DFT results

Crystal; Symmetry; Case; Functional; Result
tetragonal NpS2(001) surface; No. 129; 7.5 Å thick film; PBEsol; "density of states N(E) averaged over approximately EF ± 0.2 eV 1.853 states/eV per atom; DOS spin polarization near EF 87.33 %; highest spin moment of any atom 3.558 Bohr magnetons"
trigonal ZnC; No. 164; -; LDA; density of states N(E) averaged over approximately EF ± 0.4 eV 0.131 states/eV per atom
orthorhombic PtSi; No. 62; point defect Fe(Pt), 1 out of 16; LDA; density of states N(E) averaged over approximately EF ± 0.4 eV 0.264 states/eV per atom
monoclinic Ga2InP3; No. 5; -; MACE-MPA-0 (machine-learned potential); ΔEf -0.35 eV atom⁻¹